## gas-phase reaction SnMe2(OMe)2 → SnMe2(OMe) + OMe
a collision-limit estimate on r2SCAN-D4//PBE0-D3(BJ) results
remark: not checked against measurements
upper-limit estimate of log10(k_∞ / s⁻¹) at T = 200 °C: -15.0
upper-limit estimate of log10(k_∞ / s⁻¹) at T = 300 °C: -9.0
upper-limit estimate of log10(k_∞ / s⁻¹) at T = 400 °C: -4.8

## gas-phase reaction MnCp(CO)2(py) → MnCp(CO)2 + pyridine, py: pyridine
a collision-limit estimate on r2SCAN-D4//PBE0-D3(BJ) results
remark: not checked against measurements; a ground state's spin is unsure
upper-limit estimate of log10(k_∞ / s⁻¹) at T = 200 °C: 4.4
upper-limit estimate of log10(k_∞ / s⁻¹) at T = 300 °C: 7.3
upper-limit estimate of log10(k_∞ / s⁻¹) at T = 400 °C: 9.2

## the gas-phase reaction Ta(iBu)F4 → TaF4 + iBu
a collision-limit estimate on r2SCAN-D4//PBE0-D3(BJ) results
remark: not checked against measurements
upper-limit estimate of log10(k_∞ / s⁻¹) at T = 200 °C: -9.6
upper-limit estimate of log10(k_∞ / s⁻¹) at T = 300 °C: -4.4
upper-limit estimate of log10(k_∞ / s⁻¹) at T = 400 °C: -0.8

## gas-phase reaction RhF3 → RhF2 + F
a collision-limit estimate on r2SCAN-D4//PBE0-D3(BJ) results
remark: not checked against measurements
upper-limit estimate of log10(k_∞ / s⁻¹) at T = 200 °C: -17.1
upper-limit estimate of log10(k_∞ / s⁻¹) at T = 300 °C: -11.4
upper-limit estimate of log10(k_∞ / s⁻¹) at T = 400 °C: -7.4

## gas-phase reaction GaH2(SH) → GaH2 + SH
a collision-limit estimate on r2SCAN-D4//PBE0-D3(BJ) results
remark: not checked against measurements
upper-limit estimate of log10(k_∞ / s⁻¹) at T = 200 °C: -22.8
upper-limit estimate of log10(k_∞ / s⁻¹) at T = 300 °C: -15.8
upper-limit estimate of log10(k_∞ / s⁻¹) at T = 400 °C: -10.9

## gas-phase reaction SnCl(NH2)3 → SnCl(NH2)2 + NH2
a collision-limit estimate on PBE0-D3(BJ) results
remark: not checked against measurements
upper-limit estimate of log10(k_∞ / s⁻¹) at T = 200 °C: -13.0
upper-limit estimate of log10(k_∞ / s⁻¹) at T = 300 °C: -7.5
upper-limit estimate of log10(k_∞ / s⁻¹) at T = 400 °C: -3.6

## gas-phase reaction Ta(CH2SiMe3)Cl4 → TaCl4 + CH2SiMe3
a collision-limit estimate on r2SCAN-D4//PBE0-D3(BJ) results
remark: not checked against measurements
upper-limit estimate of log10(k_∞ / s⁻¹) at T = 200 °C: -5.0
upper-limit estimate of log10(k_∞ / s⁻¹) at T = 300 °C: -0.5
upper-limit estimate of log10(k_∞ / s⁻¹) at T = 400 °C: 2.7

## gas-phase reaction TaCl4(hmds) → TaCl4 + hmds, hmds: bis(trimethylsilyl)amido
a collision-limit estimate on ωB97M-V//PBE0-D3(BJ) results
remark: not checked against measurements
upper-limit estimate of log10(k_∞ / s⁻¹) at T = 200 °C: -18.3
upper-limit estimate of log10(k_∞ / s⁻¹) at T = 300 °C: -11.3
upper-limit estimate of log10(k_∞ / s⁻¹) at T = 400 °C: -6.4

## gas-phase reaction SiH3(OtBu) → SiH2(OtBu) + H
a collision-limit estimate on ωB97M(2)//PBE0-D3(BJ) results
remark: not checked against measurements
upper-limit estimate of log10(k_∞ / s⁻¹) at T = 200 °C: -25.9
upper-limit estimate of log10(k_∞ / s⁻¹) at T = 300 °C: -18.4
upper-limit estimate of log10(k_∞ / s⁻¹) at T = 400 °C: -13.2

## gas-phase reaction Bi(OtBu)3 → Bi(OtBu)2 + OtBu
a collision-limit estimate on r2SCAN-D4//PBE0-D3(BJ) results
remark: not checked against measurements
upper-limit estimate of log10(k_∞ / s⁻¹) at T = 200 °C: -8.2
upper-limit estimate of log10(k_∞ / s⁻¹) at T = 300 °C: -3.1
upper-limit estimate of log10(k_∞ / s⁻¹) at T = 400 °C: 0.4

## gas-phase reaction Se(tBu)2 → Se(tBu) + tBu
a collision-limit estimate on PBE0-D3(BJ) results
remark: not checked against measurements
upper-limit estimate of log10(k_∞ / s⁻¹) at T = 200 °C: -3.9
upper-limit estimate of log10(k_∞ / s⁻¹) at T = 300 °C: 0.4
upper-limit estimate of log10(k_∞ / s⁻¹) at T = 400 °C: 3.3

## gas-phase reaction NiCl2(AsH3) → NiCl2 + AsH3
a collision-limit estimate on r2SCAN-D4//PBE0-D3(BJ) results
remark: not checked against measurements
upper-limit estimate of log10(k_∞ / s⁻¹) at T = 200 °C: 8.3
upper-limit estimate of log10(k_∞ / s⁻¹) at T = 300 °C: 9.5
upper-limit estimate of log10(k_∞ / s⁻¹) at T = 400 °C: 10.4